Calculated properties

ωB97M-V//ωB97X-D3(BJ) run on gas-phase protolysis Ru(Me-amd)2(CO)2 + H2O2 → Ru(Me-amd)(OOH)(CO)2 + HMe-amd, HMe-amd: N,N'-dimethylacetamidine, Me-amd: N,N'-dimethylacetamidinate (remark: this method missed its lab check on activation energies; the saddle lies below the separated products) finished: enthalpic barrier at 298 K from infinitely separated reactants along the singlet reaction path = 21.2 kJ/mol
r²SCAN run on dinickel silicide (Ni2Si) [Pnma], Br_i diffusion, at rest Br takes a site of Si and pushes that atom out, at the highest saddle for diffusion along [010], Br next to 7 Ni and 2 Si, host Ni/Si displaced off the lattice sites finished: partial charge on bromine from Bader analysis = -0.60 e, V_Bader(Br) = 15.5 Å³
r²SCAN run on Zn at the coincidence interface of Mo(110) with Ti-terminated TiN(111), one solute atom per 0.98 nm², matched at 14:13 surface cells, rotated by 0.8°, TiN strained by 0.2% and -2.7% (remark: this method missed its lab check; an idealized interface, with no sites tried inside the TiN) finished: change in Griffith work of interfacial separation per solute atom (Rice-Wang, negative if embrittling), solute on the TiN fracture surface = -0.35 eV, shift in the work of separation per unit interface area due to segregation, for cleavage leaving the solute on TiN = -0.06 J/m2
RPBE run on F diffusion along the Σ13 (431)[-111] symmetric tilt grain boundary in bcc Mo (remark: the same calculation in r2SCAN missed its lab check) finished: excess energy of F on a substitutional site over the most favorable F configuration there = 0.40 eV, energy of the F interstitial relative to the lowest-energy F configuration there = 0.00 eV
HISS run on interstitial oxygen near the Si(001)/SiO2 interface (model 2), 2.4 Å into the Si from interface 1, bonded to 2 Si at charge 0, Fermi level at the VBM of Si, against O2 molecules (remark: one site in one model; not checked against measurements) finished: E_f (q = 0) = -3.16 eV
HSE06 run on α-alumina, (O_i + Ge_Al) complex, in its lowest form at each charge (remark: not checked against measurements) finished: CTL (-1/-3) referenced to the valence band edge, cell volume changed hydrostatically by -1.5% = 6.234 eV, CTL (-1/-3) referenced to the valence band edge, cell volume changed hydrostatically by +1.5% = 5.885 eV, ε(-1/-3) − E_VBM at -2% biaxial (001) strain = 6.390 eV, ε(-1/-3) − E_VBM at +2% biaxial (001) strain = 5.535 eV, (-1/-3) charge transition level above the VBM at -1% strain under uniaxial stress along [100], most favorable defect orientation = 6.108 eV, (-1/-3) charge transition level above the VBM at +1% strain under uniaxial stress along [100], most favorable defect orientation = 5.953 eV
r²SCAN ΔSCF on r²SCAN+rVV10 geometries run on hydroxylated w-ZnO(0001) with a bridging OH coverage of 5.6 nm⁻², surface Zn atom (bonded to 4 O; 1.3 Å below the adsorbate-free surface's top heavy atom; one of 2 alike) beside intact adsorbed SiH2Cl2, coverage 0.92 per nm² (remark: its lab check passed, but had no case like this; the slab has an unscreened polarization field; at best metastable, as a reacted form is lower; a bond of the surface opens) finished: final-state contribution to the Zn 2p3/2 core-level shift relative to the substrate peak = 0.21 eV
r²SCAN+rVV10 run on Si(100)-(2×1), with one NH2 and one H on each dimer, and every NH2 on the same side of the row, reaction N-H* + AlCl3 → N-AlCl2* + HCl (first ligand exchange), 1.18 nm² cell finished: zero-point energy correction to the adsorption energy before reaction = 0.08 eV, zero-point vibrational energy (ZPVE) correction to the energy of reaction, from separated reactants to separated products = -0.07 eV